First-principles data

Crystal & System & Method & Remark & Isotropic part of the ⁶⁷Zn hyperfine interaction [MHz] & ⁶⁷Zn hyperfine principal value (smallest in magnitude) [MHz] & Intermediate-magnitude principal component of the zinc-67 hyperfine interaction [MHz] & Largest-magnitude ⁶⁷Zn A-tensor principal component [MHz] \\
\hline
amorphous 1:2:1 indium-gallium-zinc oxide & Zn atom (neighbours O at 1.89, 1.95 and 1.97 Å; nearest metal Ga at 2.85 Å; 1.75 Å from the defect) at an O vacancy (charge +1; the missing O was bonded to 2 Ga and 1 Zn; nearest metals Zn at 1.8 Å, Ga at 1.8 Å, Ga at 2.9 Å, Ga at 3.2 Å and Ga at 3.2 Å) & LAK on r2SCAN geometries & not checked against measurements; a learned potential made the glass; the isotropic part lacks core polarization; this form is never the stable one in HSE06 & 74.0 & 64.0 & 67.0 & 92.0 \\
amorphous Ga-Zn-O with Ga:Zn = 1:2 & Zn atom (neighbours O at 1.91, 1.94, 1.96 and 2.00 Å; H at 1.98 Å; nearest metal Zn at 2.91 Å; 1.98 Å from the defect) at interstitial H (charge 0; as H on metal; nearest metals Zn at 1.8 Å, Zn at 1.8 Å, Zn at 2.0 Å, Zn at 2.6 Å and Ga at 2.8 Å) & LAK on r2SCAN geometries & a learned potential made the glass; the structure isn't a minimum in HSE06; the isotropic part lacks core polarization; this form is never the stable one in HSE06 & -27.2 & -14.8 & -32.0 & -34.8 \\
amorphous 1:1:2 indium-gallium-zinc oxide & Zn atom (neighbours O at 1.94, 1.97, 2.00, 2.23 and 2.45 Å; nearest metal Zn at 2.82 Å; 5.32 Å from the defect) at an O vacancy holding one H (charge 0; as H on metal; the missing O was bonded to 1 In, 1 Ga and 2 Zn; nearest metals Ga at 1.8 Å, Zn at 2.3 Å, In at 2.5 Å, Zn at 2.5 Å and Ga at 3.4 Å) & HSE06 on r2SCAN geometries & not checked against measurements; a learned potential made the glass; the isotropic part lacks core polarization; this form is never the stable one in HSE06 & 7.8 & 6.9 & 7.3 & 9.3 \\
amorphous In-Ga-Zn oxide (In:Ga:Zn = 5:1:6) & Zn atom (neighbours O at 1.89, 1.92 and 1.95 Å; nearest metal Zn at 2.77 Å; 1.81 Å from the defect) at an O vacancy (charge +1; the missing O was bonded to 1 In, 1 Ga and 2 Zn; nearest metals Zn at 1.8 Å, Zn at 1.8 Å, In at 2.6 Å, Ga at 2.9 Å and Zn at 3.5 Å) & LAK on r2SCAN geometries & not checked against measurements; a learned potential made the glass; it may ionize in a larger cell; the isotropic part lacks core polarization; this form is never the stable one in HSE06 & 166 & 156 & 158 & 186 \\
amorphous In-Ga-Zn oxide (In:Ga:Zn = 1:3:6) & Zn atom (neighbours O at 1.84, 1.89 and 1.91 Å; nearest metal Zn at 2.97 Å; 4.65 Å from the defect) at an O vacancy (charge +1; the missing O was bonded to 1 Ga and 3 Zn; nearest metals Zn at 1.8 Å, Ga at 1.8 Å, Zn at 2.4 Å, Zn at 2.7 Å and Zn at 3.3 Å) & HSE06 on r2SCAN geometries & not checked against measurements; a learned potential made the glass; the isotropic part lacks core polarization; this form is never the stable one in HSE06 & 14.0 & 12.9 & 13.6 & 15.4 \\
low-density a-InGaZnO$_{4}$ (ρ = 5.24 g/cm³) & Zn atom (neighbours O at 1.88, 1.89 and 1.91 Å; nearest metal Ga at 3.02 Å; 2.06 Å from the defect) at an O vacancy (charge +1; the missing O was bonded to 2 Ga and 1 Zn; nearest metals Ga at 1.8 Å, Zn at 2.1 Å, Ga at 2.5 Å, In at 3.4 Å and In at 3.7 Å) & LAK on r2SCAN geometries & not checked against measurements; a learned potential made the glass; the isotropic part lacks core polarization; this form is never the stable one in HSE06 & -3.0 & 5.0 & -6.1 & -7.9 \\
amorphous 1:3:2 indium-gallium-zinc oxide & Zn atom (neighbours O at 1.99, 1.99, 1.99 and 2.01 Å; nearest metal Zn at 2.86 Å; 3.8 Å from the defect) at an O vacancy (charge +1; the missing O was bonded to 2 Ga and 1 Zn; nearest metals Ga at 1.6 Å, Ga at 1.9 Å, Zn at 2.1 Å, Zn at 3.8 Å and Ga at 3.8 Å) & r2SCAN meta-GGA & not checked against measurements; a learned potential made the glass; the isotropic part lacks core polarization; this form is never the stable one in HSE06 & 18.1 & 16.6 & 17.1 & 20.6 \\
amorphous In-Zn-O with In:Zn = 1:3 & Zn atom (neighbours O at 1.93, 1.94, 2.00 and 2.04 Å; nearest metal Zn at 2.99 Å; 4.14 Å from the defect) at an O vacancy holding two H (charge +1; as two H on metals; the missing O was bonded to 4 Zn; nearest metals Zn at 1.7 Å, Zn at 2.0 Å, Zn at 2.5 Å, Zn at 3.2 Å and Zn at 3.5 Å) & HSE06 on r2SCAN geometries & a learned potential made the glass; the structure isn't a minimum in HSE06; the isotropic part lacks core polarization; this form is never the stable one in HSE06 & -15.5 & -12.3 & -15.9 & -18.4 \\
amorphous Ga-Zn-O with Ga:Zn = 1:1 & Zn atom (neighbours O at 1.95, 2.00, 2.07 and 2.14 Å; nearest metal Ga at 2.98 Å; 4.01 Å from the defect) at an O vacancy (charge +1; the missing O was bonded to 2 Ga and 1 Zn; nearest metals Ga at 1.5 Å, Ga at 2.0 Å, Zn at 2.1 Å, Ga at 3.3 Å and Ga at 3.4 Å) & HSE06 on r2SCAN geometries & not checked against measurements; a learned potential made the glass; the isotropic part lacks core polarization; this form is never the stable one in HSE06 & 9.9 & 9.2 & 9.4 & 11.0 \\
amorphous Ga-Zn oxide (Ga:Zn = 1:5) & Zn atom (neighbours O at 1.92, 1.98 and 2.02 Å; H at 1.72 Å; nearest metal Ga at 2.96 Å; 1.72 Å from the defect) at an O vacancy holding one H (charge 0; as H on metal; the missing O was bonded to 1 Ga and 3 Zn; nearest metals Ga at 1.7 Å, Zn at 2.0 Å, Zn at 2.0 Å, Zn at 2.2 Å and Zn at 3.1 Å) & r2SCAN meta-GGA & not checked against measurements; a learned potential made the glass; the isotropic part lacks core polarization; this form is never the stable one in HSE06 & 9.8 & 7.9 & 8.7 & 12.8 \\
amorphous 2:1:2 indium-gallium-zinc oxide & Zn atom (neighbours O at 1.90, 1.97 and 2.02 Å; nearest metal Zn at 2.73 Å; 1.57 Å from the defect) with the most spin in its sphere at an O vacancy (charge +1; the missing O was bonded to 1 In and 3 Zn; nearest metals Zn at 1.6 Å, Zn at 1.9 Å, In at 2.5 Å, Zn at 3.2 Å and Zn at 3.5 Å) & HSE06 on r2SCAN geometries & not checked against measurements; a learned potential made the glass; the isotropic part lacks core polarization; this form is never the stable one in HSE06 & 327 & 314 & 317 & 350 \\
amorphous 1:4:1 indium-gallium-zinc oxide & Zn atom (neighbours O at 1.90, 1.96, 1.98, 2.11 and 2.30 Å; nearest metal Ga at 2.70 Å; 5.19 Å from the defect) at an O vacancy (charge +1; the missing O was bonded to 1 In, 1 Ga and 1 Zn; nearest metals Ga at 1.7 Å, In at 2.0 Å, Zn at 2.5 Å, Ga at 3.2 Å and Ga at 3.5 Å) & HSE06 on r2SCAN geometries & not checked against measurements; a learned potential made the glass; the isotropic part lacks core polarization; this form is never the stable one in HSE06 & 8.2 & 7.4 & 7.6 & 9.5 \\
amorphous Ga-Zn-O with Ga:Zn = 2:1 & Zn atom (neighbours O at 1.93, 1.94 and 2.03 Å; nearest metal Ga at 2.64 Å; 3.05 Å from the defect) at an O vacancy holding one H (charge 0; as H on metal; the missing O was bonded to 2 Ga and 1 Zn; nearest metals Ga at 1.9 Å, Ga at 2.0 Å, Zn at 2.1 Å, Ga at 2.6 Å and Zn at 3.1 Å) & r2SCAN meta-GGA & not checked against measurements; a learned potential made the glass; the isotropic part lacks core polarization; this form is never the stable one in HSE06 & 179 & 167 & 171 & 198 \\
amorphous 4:1:1 indium-gallium-zinc oxide & Zn atom (neighbours O at 1.92, 1.93, 1.97 and 2.13 Å; nearest metal Zn at 3.09 Å; 2.26 Å from the defect) at interstitial H (charge 0; as H on metal; nearest metals Zn at 1.8 Å, Zn at 2.3 Å, Zn at 2.3 Å, Ga at 2.3 Å and Ga at 2.5 Å) & HSE06 on r2SCAN geometries & a learned potential made the glass; the structure isn't a minimum in HSE06; the isotropic part lacks core polarization; this form is never the stable one in HSE06 & -13.2 & -12.2 & -13.5 & -13.9 \\
amorphous 3:1:2 indium-gallium-zinc oxide & Zn atom (neighbours O at 1.92, 1.95, 2.07 and 2.12 Å; H at 1.79 Å; nearest metal In at 3.12 Å; 1.79 Å from the defect) at interstitial H (charge 0; as H on metal; nearest metals Zn at 1.7 Å, Zn at 1.8 Å, Zn at 3.0 Å, In at 3.6 Å and In at 3.7 Å) & LAK on r2SCAN geometries & a learned potential made the glass; the structure isn't a minimum in HSE06; the isotropic part lacks core polarization; this form is never the stable one in HSE06 & -63.0 & -42.0 & -64.0 & -84.0 \\
amorphous In-Zn oxide (In:Zn = 1:2) & Zn atom (neighbours O at 1.93, 1.94, 2.07 and 2.08 Å; H at 1.79 Å; nearest metal Zn at 2.99 Å; 1.79 Å from the defect) at interstitial H (charge 0; as H on metal; nearest metals Zn at 1.8 Å, Zn at 2.0 Å, In at 2.2 Å, Zn at 3.1 Å and Zn at 3.1 Å) & LAK on r2SCAN geometries & a learned potential made the glass; the structure isn't a minimum in HSE06; the isotropic part lacks core polarization; this form is never the stable one in HSE06 & -51.5 & -42.2 & -43.4 & -69.0 \\
amorphous 2:1:3 indium-gallium-zinc oxide & Zn atom (neighbours O at 1.89, 1.96 and 1.99 Å; nearest metal In at 2.78 Å; 1.56 Å from the defect) at an O vacancy (charge +1; the missing O was bonded to 1 In and 2 Zn; nearest metals Zn at 1.6 Å, In at 2.0 Å, Zn at 2.5 Å, Zn at 3.3 Å and Zn at 3.4 Å) & LAK on r2SCAN geometries & not checked against measurements; a learned potential made the glass; the structure isn't a minimum in HSE06; it may ionize in a larger cell; the isotropic part lacks core polarization; this form is never the stable one in HSE06 & 60.5 & 51.2 & 56.2 & 74.1 \\
amorphous 1:1:4 indium-gallium-zinc oxide & Zn atom (neighbours O at 1.90, 2.00, 2.01, 2.10 and 2.49 Å; nearest metal Zn at 2.77 Å; 4.0 Å from the defect) at an O vacancy (charge +1; the missing O was bonded to 2 Ga and 1 Zn; nearest metals Ga at 1.6 Å, Zn at 1.8 Å, Ga at 2.0 Å, Ga at 3.3 Å and Ga at 3.4 Å) & LAK on r2SCAN geometries & not checked against measurements; a learned potential made the glass; it may ionize in a larger cell; the isotropic part lacks core polarization; this form is never the stable one in HSE06 & 22.0 & 21.3 & 21.4 & 23.4 \\